formula; symmetry; case; functional; remark; result
mercury cadmium selenide HgCd₃Se₄; Pmn2₁; cadmium self-interstitial (Cdᵢ), at the chemical potential limit most favorable to the defect; r²SCAN+rVV10 with HSE06 band edges; further charges may be stable; "energy of formation for net charge +2 with the electron chemical potential at the VBM -0.07 eV; energy of formation for net charge +1 with the electron chemical potential at the VBM 1.03 eV; energy of formation for net charge 0 with the electron chemical potential at the VBM 2.16 eV"
Ta-Sn compound TaSn₂; Fddd; (010) surface, top layer half a layer of Ta₂Sn₂, then Sn; r2SCAN; -; "Δz of surface Sn (positive away from the slab center) 0.17 Å; Δz of surface Ta (positive away from the slab center) -0.14 Å"
Zn₅Se₄S; R3m; vanadium replacing zinc, on the 3a site, fractional coordinates 0, 0, 0.2; r²SCAN with HSE06 band edges; -; "N_unpaired (q = +1) 2; N_unpaired (q = 0) 3"
YOF(111) surface; P2₁/c; top layer F, then O; r2SCAN; -; surface energy σ 0.92 J m⁻²